1. ordered VMo₀.₇₅W₀.₂₅ (space group Fmmm, No. 69): DFT (r2SCAN) ρ 9.703 g cm⁻³, ⟨d_NN⟩ 2.617 angstrom, a 6.154 angstrom, cell parameter along the b axis 8.467 angstrom, lattice constant c 8.874 angstrom, Mo–neighbour distance averaged over the 8 closest atoms 2.658 angstrom
2. Al₂InNiTi₃Zn₂ (space group Amm2, No. 38): DFT (r2SCAN) ρ 6.009 g cm⁻³, ⟨d_NN⟩ 2.553 angstrom, a 3.075 angstrom, cell parameter along the b axis 12.59 angstrom, lattice constant c 7.165 angstrom, mean Zn-site bond distance (CN = 11) 2.771 angstrom
3. InO₃Sc (space group Imma, No. 74): hybrid DFT (HSE06) ρ 5.671 g cm⁻³, ⟨d_NN⟩ 2.048 angstrom, a 5.676 angstrom, cell parameter along the b axis 8.124 angstrom, lattice constant c 5.277 angstrom, mean In-site bond distance (CN = 5) 2.176 angstrom
4. AuCoP (space group P4/nmm, No. 129): DFT (r2SCAN) ρ 11.37 g cm⁻³, ⟨d_NN⟩ 2.280 angstrom, a 3.895 angstrom, lattice constant c 5.524 angstrom
5. Y2Co2SiGe (space group Imma): DFT (r2SCAN) ρ 6.181 g cm⁻³, ⟨d_NN⟩ 2.529 angstrom, a 5.579 angstrom, cell parameter along the b axis 5.584 angstrom, lattice constant c 13.67 angstrom, Si–neighbour distance averaged over the 4 closest atoms 2.324 angstrom
6. ordered MnFeIn₁.₅Ga₀.₅ (space group Fmmm, No. 69): DFT (PBEsol) (remark: not the ground state) ρ 8.645 g cm⁻³, ⟨d_NN⟩ 2.769 angstrom, a 7.775 angstrom, cell parameter along the b axis 7.890 angstrom, lattice constant c 7.963 angstrom, Ga–neighbour distance averaged over the 12 closest atoms 2.785 angstrom
7. CoRhTa (space group C2/m, No. 12): DFT (PBEsol) ρ 13.97 g cm⁻³, ⟨d_NN⟩ 2.567 angstrom, Rh–neighbour distance averaged over the 12 closest atoms 2.680 angstrom, Co–neighbour distance averaged over the 12 closest atoms 2.683 angstrom
8. FeCo2Ir6 (space group P-31m): DFT (r2SCAN) (remark: not the ground state) ρ 18.30 g cm⁻³, ⟨d_NN⟩ 2.596 angstrom, a 4.645 angstrom, lattice constant c 6.443 angstrom, Fe–neighbour distance averaged over the 12 closest atoms 2.641 angstrom, Co–neighbour distance averaged over the 12 closest atoms 2.639 angstrom
9. HfN₄WZr₂ (space group Pmm2, No. 25): DFT (r2SCAN) ρ 10.99 g cm⁻³, ⟨d_NN⟩ 2.228 angstrom, a 3.064 angstrom, cell parameter along the b axis 5.572 angstrom, lattice constant c 5.316 angstrom, mean Zr-site bond distance (CN = 6) 2.253 angstrom
10. PdPt₅ (space group C2/m, No. 12): DFT (r2SCAN) ρ 19.69 g cm⁻³, ⟨d_NN⟩ 2.770 angstrom, a 9.215 angstrom, cell parameter along the b axis 2.777 angstrom, lattice constant c 7.882 angstrom, interaxial angle β in the conventional cell 115.2 degrees
11. SrCa3O4 (space group P-43m): DFT (r2SCAN) ρ 3.025 g cm⁻³, ⟨d_NN⟩ 2.283 angstrom, a 5.304 angstrom, Ca–neighbour distance averaged over the 4 closest atoms 2.269 angstrom, Sr–neighbour distance averaged over the 4 closest atoms 2.385 angstrom
12. AlNiCu4 (space group P4/mmm): DFT (r2SCAN) ρ 8.044 g cm⁻³, ⟨d_NN⟩ 2.465 angstrom, a 2.890 angstrom, lattice constant c 8.400 angstrom, mean Al-site bond distance (CN = 12) 2.639 angstrom
13. ordered In₀.₂Sc₀.₂Al₀.₆N (space group R3m, No. 160): DFT (r2SCAN) ρ 4.229 g cm⁻³, ⟨d_NN⟩ 1.940 angstrom, a 3.242 angstrom, lattice constant c 40.21 angstrom, mean Sc-site bond distance (CN = 4) 2.056 angstrom
14. Au₂BaMgSn (space group I4̄m2, No. 119): DFT (r2SCAN) ρ 8.757 g cm⁻³, ⟨d_NN⟩ 2.948 angstrom, a 4.628 angstrom, lattice constant c 11.94 angstrom, mean Ba-site bond distance (CN = 16) 3.672 angstrom
15. La₂S₃ (space group R3̄c, No. 167): DFT (r2SCAN) ρ 4.167 g cm⁻³, ⟨d_NN⟩ 2.866 angstrom, a 7.362 angstrom, lattice constant c 19.05 angstrom, mean S-site bond distance (CN = 4) 2.905 angstrom; vs lab value: La2S3 (phase not stated): density = 4.92 g/cm³ (293 K)
16. NiRh3Si8 (space group Pm-3m): DFT (r2SCAN) ρ 5.672 g cm⁻³, ⟨d_NN⟩ 2.350 angstrom, a 5.576 angstrom, Ni–neighbour distance averaged over the 8 closest atoms 2.318 angstrom, Rh–neighbour distance averaged over the 8 closest atoms 2.448 angstrom
17. Al4Sn2TeS (space group I-4): DFT (r2SCAN) ρ 3.817 g cm⁻³, ⟨d_NN⟩ 2.541 angstrom, a 6.017 angstrom, lattice constant c 12.14 angstrom, mean Al-site bond distance (CN = 4) 2.616 angstrom
18. As₃I₄PTe₄ (space group P3m1, No. 156): r2SCAN+D3(BJ) ρ 5.614 g cm⁻³, ⟨d_NN⟩ 2.803 angstrom, a 8.034 angstrom, lattice constant c 6.740 angstrom, As–neighbour distance averaged over the 6 closest atoms 2.912 angstrom, P–neighbour distance averaged over the 6 closest atoms 2.872 angstrom
19. Ba₂S₄Sn (space group Ama2, No. 40): hybrid DFT (HSE06) ρ 4.021 g cm⁻³, ⟨d_NN⟩ 2.581 angstrom, a 10.40 angstrom, cell parameter along the b axis 10.90 angstrom, lattice constant c 7.605 angstrom, Ba–neighbour distance averaged over the 7 closest atoms 3.295 angstrom; vs lab value: Ba2S4Sn (α, monoclinic, P21/c): density = 4.24 g/cm³ (X-ray diffraction)
20. BaNiCu (space group P-6m2): DFT (r2SCAN) ρ 6.245 g cm⁻³, ⟨d_NN⟩ 2.716 angstrom, a 4.182 angstrom, lattice constant c 4.557 angstrom, mean Cu-site bond distance (CN = 3) 2.414 angstrom
21. ordered CdSn₀.₅Si₀.₅As₀.₅Sb₁.₅ (space group P1, No. 1): DFT (r2SCAN) ρ 5.458 g cm⁻³, ⟨d_NN⟩ 2.569 angstrom, a 6.328 angstrom, cell parameter along the b axis 6.370 angstrom, lattice constant c 7.552 angstrom, Sn–neighbour distance averaged over the 4 closest atoms 2.781 angstrom
22. Cl₄Cs₂O₂Os (space group C2/m, No. 12): DFT (r2SCAN) ρ 4.263 g cm⁻³, ⟨d_NN⟩ 2.376 angstrom, a 11.81 angstrom, cell parameter along the b axis 7.207 angstrom, lattice constant c 5.870 angstrom, interaxial angle β in the conventional cell 100.8 degrees
23. PW (space group P6₃/mmc, No. 194), initially wurtzite: DFT (r2SCAN) ρ 10.11 g cm⁻³, ⟨d_NN⟩ 2.349 angstrom, a 4.069 angstrom, lattice constant c 4.923 angstrom, closest interatomic contact involving tungsten 2.349 angstrom; vs lab value: PW (Pnma): density = 12.4 g/cm³
24. H₄PdSr₂ (space group I4/mmm, No. 139): DFT (r2SCAN) ρ 4.529 g cm⁻³, ⟨d_NN⟩ 2.091 angstrom, a 3.815 angstrom, lattice constant c 14.39 angstrom, mean Sr-site bond distance (CN = 4) 2.413 angstrom
25. MgZrIrIn (space group F-43m), +1.5% uniaxial strain along [110]: DFT (r2SCAN) ρ 9.723 g cm⁻³, ⟨d_NN⟩ 2.848 angstrom, minimum first-shell distance around Ir 2.846 angstrom, longest Ir bond length in the first coordination shell 2.879 angstrom, avg. transverse strain ε_T -0.465 %
26. Hf₂N₄RuTi (space group P2/m, No. 10): DFT (r2SCAN) ρ 10.90 g cm⁻³, ⟨d_NN⟩ 2.179 angstrom, a 5.202 angstrom, cell parameter along the b axis 3.198 angstrom, lattice constant c 5.487 angstrom, interaxial angle β in the conventional cell 110.3 degrees
27. CaO₆PbSe (space group P312, No. 149): DFT (r2SCAN) ρ 5.905 g cm⁻³, ⟨d_NN⟩ 1.918 angstrom, a 5.261 angstrom, lattice constant c 4.953 angstrom, mean Pb-site bond distance (CN = 6) 2.159 angstrom
28. C₃SiW₄ (space group Fmm2, No. 42): DFT (r2SCAN) ρ 14.22 g cm⁻³, ⟨d_NN⟩ 2.251 angstrom, a 5.915 angstrom, cell parameter along the b axis 5.986 angstrom, lattice constant c 10.55 angstrom, C–neighbour distance averaged over the 6 closest atoms 2.267 angstrom
29. La2ScAg3 (space group P4/mmm): DFT (r2SCAN) ρ 7.206 g cm⁻³, ⟨d_NN⟩ 3.122 angstrom, a 3.616 angstrom, lattice constant c 11.39 angstrom, mean La-site bond distance (CN = 14) 3.477 angstrom
30. LaSe₆Sr₂Ta (space group R3̄, No. 148): DFT (r2SCAN) ρ 5.345 g cm⁻³, ⟨d_NN⟩ 2.724 angstrom, a 7.603 angstrom, lattice constant c 18.04 angstrom, mean Sr-site bond distance (CN = 6) 3.158 angstrom
31. ZnCdAs4 (space group P2/m): DFT (r2SCAN) ρ 6.431 g cm⁻³, ⟨d_NN⟩ 2.656 angstrom, Cd–neighbour distance averaged over the 6 closest atoms 2.868 angstrom, Zn–neighbour distance averaged over the 6 closest atoms 2.772 angstrom
32. WNbC2 (space group R3m): DFT (r2SCAN) ρ 11.44 g cm⁻³, ⟨d_NN⟩ 2.178 angstrom, a 3.059 angstrom, lattice constant c 16.17 angstrom, mean W-site bond distance (CN = 6) 2.180 angstrom